## In6NP3As2 (Pm), Pb substituting for In (site 2 of 6), 1 in 12
r2SCAN meta-GGA results
substitution energy: 1.2 eV

## PdCuAl2 (Fm-3m), (1 1 0) face, t_film = 8.5 Å
r2SCAN meta-GGA results
mean distance to the nearest neighbour: 2.563 Å
distance between the film's outermost nuclei: 6.469 Å
shortest distance between two atoms: 2.526 Å

## SrFe12O19 (P63/mmc)
r2SCAN meta-GGA results
lattice constant a: 5.864 Å
lattice constant c: 22.73 Å
observed: a = 5.88 Å

## UMoB4 (Cmmm)
DFT-LDA results
density of states within about 0.4 eV of the Fermi level: 0.801 states/eV per atom